crystal & symmetry & system & functional & remark & result \\
\hline
methylated amorphous SiO₂ with 2.8 Si-CH₃/nm² and 1.4 OH/nm² (model of SiOCH) & - & reaction [C5H8O2]H* + RuO4 → [C5H8O2]ORuO2(OH)* at a full inhibitor layer of pivalic acid (bound by tBuCOOH + OH* → C5H9O2* + H2O; 0.7 per nm²), 1.45 nm² cell & r2SCAN+rVV10 & one patch of a glass that a learned potential made; the slab may have a lower form & Bader atomic charge of the C atom taking part in the reaction, at the transition state -0.07 e; Bader atomic charge of the H atom taking part in the reaction, at the transition state 0.43 e \\
a-InGaZnO₄ & - & O atom (bonded to 1 In, 1 Ga and 1 Zn; to 2 In and 1 Zn without the defect; 2.55 Å from the defect) at interstitial H (charge -1; as H on metal; nearest metals In at 1.8 Å, In at 2.0 Å, Ga at 2.7 Å, Zn at 2.7 Å and Zn at 3.0 Å) & DFT-r2SCAN & not checked against measurements; a learned potential made the glass; usually not the lowest form at this charge; includes a lasting rearrangement of the glass; without the cell's charged background, about 0.2 eV higher per unit of positive charge; with the core hole its sign may differ & initial-state O 1s binding energy relative to the average for oxygen in the defect-free film -0.69 eV; initial-state O 1s core-level binding energy shift relative to the same atom in the defect-free structure -0.11 eV \\
chlorine-passivated Si(100)-2×1 surface with a single Cl on every dimer atom & - & S atom (in O2S; bonded to 2 O, and to Si of the surface) of reacted SO2 (inserted into a surface Si-Si bond), coverage 0.85 per nm² & r2SCAN+rVV10 & other products may be lower & minimum S–O bond length 1.48 Å; longest S–O bond length 1.65 Å; S–Si bond length to the surface 2.25 Å; height h above the top non-H atom of the adsorbate-free slab -0.2 Å \\
bare W(110) versus amorphous Si3N4 with 4.3 NH2 and 4.3 NH per nm² & - & initial uptake of HfCl4 after the inhibitor benzotriazole (100 Pa; a full layer wherever it stays), precursor at 10 Pa & transition-state theory on optB88-vdW//r2SCAN+rVV10 (no better than guessing on published processes) & r2SCAN+rVV10 missed its lab check on sticking probabilities; first steps on ideal surfaces, not a film's selectivity; one patch of a glass that a learned potential made; the limits are for a further step that takes 1 s or no time; the slab has a lower form; this approach missed its lab check on selectivity; uptake on Si3N4 is rough; uptake on W(110) may be too high & lower bound on the orders of magnitude by which uptake is faster on W(110) than on Si₃N₄ at 250 °C 16.0; lower bound on the orders of magnitude by which uptake is faster on W(110) than on Si₃N₄ at 350 °C 11.5; maximum log10 ratio of uptake rates, W(110) over Si₃N₄, at 250 °C (upper bound) 17.4; maximum log10 ratio of uptake rates, W(110) over Si₃N₄, at 350 °C (upper bound) 15.5 \\
monoclinic HfO₂ & No. 14 & interstitial copper atom, charge +2, spin 1/2, about Ci symmetry, nucleus: Hf with 7 O at 2.03 to 2.25 Å, 3.78 Å from the atom with the most spin, mean of 2 alike & DFT-HSE06 & hardly checked against measurements for such a metal; the isotropic part lacks core polarization & hafnium-177 hyperfine interaction tensor eigenvalue closest to zero 1.02 MHz; hafnium-177 hyperfine interaction tensor eigenvalue with the middle absolute value 1.05 MHz; largest-magnitude principal value of the ¹⁷⁷Hf hyperfine tensor 2.84 MHz \\
Ru & P63/mmc & Ti on Ru's site & RPBE on r2SCAN geometries & not checked against measurements & dissolution energy of Ti, referenced to bulk Ti -1.04 eV \\
gas-phase dissociation RhCp(CO)(SMe2)⁺ → RhCp(SMe2) + CO⁺ & - & - & ωB97M-V//ωB97X-D3(BJ) & not checked against measurements; a ground state's spin is unsure & energy change on dissociation at 0 K 10.05 eV \\
the gas-phase dissociative electron attachment e⁻ + Ir(EtCp)(C2H4) → Ir(C2H4)⁻ + EtCp & - & - & PBE0-D3(BJ)//ωB97X-D3(BJ) & not checked against measurements; a ground state's spin is unsure & thermodynamic threshold energy at 0 K 3.33 eV \\